Calculated properties

With HSE06@PBE, we obtain for Nb2O5 [I4/mmm] a calculated band gap of 2.91 eV. In experiments on Nb2O5 (amorphous), the band gap is 3.4 eV.

With PBE, we obtain for MnAlO3 [P-1, no. 2] (-2.4% equibiaxial strain in (001)) a net moment of 0.00 μB per atom.

With PBE, we obtain for GaAlBP3 [C2221] a calculated band gap of 1.23 eV.

With PBE+D3(BJ), we obtain for an isolated sheet of BiSbSe2Te (uniaxially strained by +4% along a shortest lattice vector) an ionization potential of 5.58 eV.

Calculations on GeTiO4 [F-43m] with PBEsol (remark: doubtful) yield a mean distance to the nearest neighbour of 1.748 Å.

Calculations on Mg3MnTe4 [P-4m2, no. 115] with LDA yield a calculated band gap of 1.21 eV.

Calculations on NiAu [R-3m, no. 166] with PBEsol yield a volume of 13.9 Å³ per atom.

With PBE, we obtain for Au2AlPbO4 [P-6m2] (+3% biaxial strain in the (0001) plane, other dimensions held) (remark: doubtful) an energy relative to the unstrained cell of 13.73 meV/atom.

Calculations on an isolated sheet of GaSbS3 with AM05 yield an electron affinity of 4.61 eV.

Calculations on wurtzite aluminum antimonide with GW (G0W0 from PBE) yield a calculated band gap of 1.56 eV. Measurements on AlSb (F-43m) find a band gap of 1.62 eV (300 K).

Calculations on CdSn3S4 [R-3m, no. 166] with PBE yield an energy of formation of -0.42 eV per atom.

Calculations on CoZn2Sb2O8 [C2/c, no. 15] with PBE+U yield an energy of formation of -1.76 eV per atom.

With SevenNet-0 (machine-learned potential), we obtain for CsRbPbCl6 [F-43m, no. 216] (remark: without LO-TO splitting) a top optical phonon of 262 cm⁻¹.

Calculations on CuGaW2O8 [P2, no. 3] (-0.75% equibiaxial strain in (100)) with PBEsol yield an energy relative to the unstrained cell of 1.185 meV/atom and a mean in-plane stress, positive in tension of -2.092 GPa.

With PBE+U, we obtain for MgLa2VO6 [R-3, no. 148] a largest spin moment on one atom of 0.980 μB.

With r2SCAN, we obtain for ordered Al0.5Sc0.25In0.25N [P2/m, no. 10] (+1.6% uniaxial deformation along [001]) an energy relative to the unstrained cell of 3.137 meV/atom and a uniaxial stress, positive in tension of 6.331 GPa.